Calculated properties

formula, space group, system, theory, lowest optical-branch frequency at the BZ center (negative for an imaginary mode) [1/cm]
NbMnIn, "P6_3/mmc, hexagonal", -, LDA, 19.17
C7H7Cl2CuN7, "P-1, triclinic", under 3 GPa, r²SCAN+D3(BJ), 46.93
CuCoSnTe4, "Imma, orthorhombic", -, PBEsol, 27.47
Sn3Se4, "P2_1/c, monoclinic", -, rVV10, 21.34
AsSeF, "P2_1, monoclinic", -, SevenNet-0+D3(BJ) (machine-learned potential), 43.91
Mg2ZrAu, I4/mmm, -, PET-OMat-S (machine-learned potential), 52.37
InAlS2Se, "Cmc2_1, orthorhombic", -, MACE-MPA-0+D3(BJ) (machine-learned potential), 41.85
V4Cu5O12, "C2/c, monoclinic", -, MACE-MPA-0 (machine-learned potential), 67.21